Calculated properties

Al3 Rh2 [Fddd] by r2SCAN meta-GGA => density of states within about 0.2 eV of the Fermi energy 0.253 states/eV per atom, relative energy E<sub>rel</sub> (reference: I4/mmm structure) 32.24 meV per atom
Ta2Se3 [P21/m], +1.5% biaxial strain in the (001) plane by LAK => density of states within about 0.2 eV of the Fermi energy 0.367 states/eV per atom
monoclinic trinickel tetraselenide by HSE06 hybrid DFT => density of states within about 0.2 eV of the Fermi energy 0.390 states/eV per atom
Zn2GaIn [Pmma], on the lattice of Zn2GaAl by DFT (PBEsol) => density of states within about 0.2 eV of the Fermi energy 0.295 states/eV per atom
Ti4IrCo [P4/mmm], +3.6% shear strain between [100] and [001] by DFT (PBEsol) => density of states within about 0.2 eV of the Fermi energy 0.631 states/eV per atom, spin polarization ratio near the Fermi energy 1.96 %, strain energy E<sub>s</sub> 5.274 meV per atom, σ<sub>shear</sub> 3.304 GPa
MgVCo4Ga2 [P4/mmm] by r2SCAN meta-GGA => density of states within about 0.2 eV of the Fermi energy 0.593 states/eV per atom, spin polarization ratio near the Fermi energy 54.42 %, largest atomic spin magnetic moment 0.565 μ_B
Pd7 Ta1 [I4/mmm], (110) plane strained biaxially by +3% by optB86b-vdW => density of states within about 0.2 eV of the Fermi energy 0.493 states/eV per atom
HfTaS2Te2 [P3m1] by SCAN => density of states within about 0.2 eV of the Fermi energy 0.531 states/eV per atom
Al2 Cu4 Ni1 [R-3m], uniaxial [11-20] strain of +2.4%, laterally clamped by DFT (PBEsol) => density of states within about 0.2 eV of the Fermi energy 0.376 states/eV per atom, strain energy E<sub>s</sub> 4.283 meV per atom, uniaxial stress σ (positive in tension) 4.700 GPa
As1 Cu1 Sn1 [R-3m] by r²SCAN+rVV10 => density of states within about 0.2 eV of the Fermi energy 0.261 states/eV per atom
Pd1 Pt2 Ta3 [P4/mmm] by r2SCAN meta-GGA => density of states within about 0.2 eV of the Fermi energy 0.596 states/eV per atom
Ga1 In1 Se3 [P6<sub>3</sub>/mmc], constrained to the InGaS<sub>3</sub> lattice by DFT (PBEsol) => density of states within about 0.2 eV of the Fermi energy 0.043 states/eV per atom
Sr2Ag2PSb [P-6m2], at 0.5 GPa by N12 => density of states within about 0.2 eV of the Fermi energy 0.052 states/eV per atom
Pd1 V5 [P4/mmm], (001) plane strained biaxially by +1.6% by optB88-vdW => density of states within about 0.2 eV of the Fermi energy 1.172 states/eV per atom
PbIn2O4 [R-3m] by r2SCAN meta-GGA => density of states within about 0.2 eV of the Fermi energy 0.111 states/eV per atom
Al1 C2 Ru1 Ti4 [P-6m2] by r2SCAN meta-GGA => density of states within about 0.2 eV of the Fermi energy 0.633 states/eV per atom